DD-PBE0 on HSE06 geometries predicts that Ti_Al-Mg_Al in wurtzite AlN [P6_3mc] (charge -1, spin 1/2, about Cs symmetry) has a net unpaired spin on all aluminum atoms combined of 0.05 electrons, a net unpaired spin on all magnesium atoms combined of 0.00 electrons, a net unpaired spin on all nitrogen atoms combined of 0.07 electrons and a net unpaired spin on all titanium atoms combined of 0.87 electrons. PBEsol on r2SCAN+rVV10 geometries gives Ge-substituted perovskite BaZrO3 (1 Ge on Zr sites per 8 formula units) (stress-free, space group Pm-3m, pseudocubic axes a ≤ b ≤ c) (remark: not checked against measurements; its symmetry isn't settled) a ⟨Z*aa⟩ of Ba of 2.75 e, an average Z*bb(Ba) of 2.75 e, a mean barium Born dynamical charge along c of 2.75 e, a ⟨Z*aa⟩ of Zr of 6.08 e, an average Z*bb(Zr) of 6.08 e and a mean zirconium Born dynamical charge along c of 6.08 e. rev-vdW-DF2 gives an ordered monolayer of the phosphonic acid C18H39O3P (R-PO(OH)2 → RPO3* + H2, R = octadecyl) on bare Rh(111) (4.6 molecules per nm², 2 per cell) (remark: this kind of calculation missed its lab check; such changes were mostly too negative) a work function change upon coating of -1.14 eV. rev-vdW-DF2 predicts that the N in-diffusion saddle point for the mixed Al–Ir termination of IrAl(110) (the most weakly bound atom of an adsorbed layer of 5.9 N atoms/nm² (3 per cell), with the others left on the surface, between its most stable site on the surface and that up to 2.15 Å deep) (remark: the layer reconstructs the surface, and other reconstructions may be lower; the saddle leads to a state with another adatom moved) has a signed vertical distance of N above the clean slab's top atoms of -0.35 angstrom, a shortest N–Al distance of 1.88 angstrom, a shortest N–Ir distance of 1.88 angstrom, a distance from N to its nearest N neighbor in the adlayer of 2.43 angstrom and a net Bader charge of N of -1.09 e. r2SCAN on r2SCAN+rVV10 geometries predicts that the reaction Si-C + HCl → Si-Cl + H-C of one molecule with one Si-C bond in amorphous SiOCN (hydrogen content 11 at.%, cell composition Si40O40N18C10H14) (at one 1.88 Å bond picked as typical, with the attacked Si bonded to 2 O and 2 C, and the leaving C to 2 H and 2 Si at angles of 106°, 107° and 120° to the bond) (remark: barely checked against measurements; the glass is a bond-switching model; probably about 0.2 eV too low, to judge by coupled cluster on molecules) has a ΔE‡ (relative to the separated gas molecule and glass) of 1.85 eV and a barrier to reaction from the molecule's energetically most favourable state beside the bond of 2.05 eV. r2SCAN+rVV10 predicts that one Ar atom on free-standing graphene with a divacancy whose 4 rim atoms each carry one H (at the transition state for passing through) has a perpendicular distance to the sheet mid-plane of 0.00 angstrom, a distance to the centre of the defect measured parallel to the sheet of 0.00 angstrom, a net Bader charge of argon of 0.02 e, a minimum Ar(guest)–C(sheet) distance of 2.40 angstrom, a minimum Ar(guest)–H(sheet) distance of 2.23 angstrom and a pore widening as mean in-plane displacement of the nearest C atoms away from the guest of 0.15 angstrom. HSE06 on r2SCAN geometries gives an O atom (bonded to 4 In at 2.09 to 2.30 Å) in amorphous indium gallium zinc oxide with an atomic ratio of In:Ga:Zn = 3:2:1 (defect-free, quenched sample 8) (remark: such values missed their lab check; a learned potential made the glass) a ¹⁷O quadrupolar coupling constant C_Q of 2.94 MHz. RPBE on r2SCAN geometries predicts that Zn_Ru in cubic RuTi [Pm-3m] (rich limits set by the pure elements or spontaneous vacancies, ignoring other compounds) (remark: not checked against measurements) has a defect formation energy of dissolved Zn, Ru-rich chemical potentials, bulk Zn reference of 1.36 eV and a defect formation energy of dissolved Zn, Ti-rich chemical potentials, bulk Zn reference of -0.12 eV.